Computed values

α-quartz GeO2 (P3121), Mg on Ge's site, charge +2, spin 2, about C1 symmetry, nucleus: Ge with 4 O at 1.72 to 1.82 Å, 4.24 Å from the atom with the most spin by HSE06 (remark: a lower, rearranged state exists; the ground state is unsure; the isotropic part lacks core polarization) → ⁷³Ge Fermi contact hyperfine interaction 4.14 MHz, anisotropic ⁷³Ge hyperfine coupling constant b (A∥ = a + 2b) 0.10 MHz